DFT results

* amorphous-phase InGaZnO4, Zn atom (bonded to 4 O; 2.63 Å from the defect) at an O vacancy (charge +2; the missing O was bonded to 2 In, 1 Ga and 1 Zn; nearest metals Ga at 2.1 Å, In at 2.4 Å, Zn at 2.6 Å, In at 2.8 Å and Zn at 3.2 Å): r2SCAN meta-GGA (remark: such values missed their lab check; a learned potential made the glass; includes a lasting rearrangement of the glass) quadrupole coupling C_Q of ⁶⁷Zn 28.9 MHz, field-gradient asymmetry η 0.50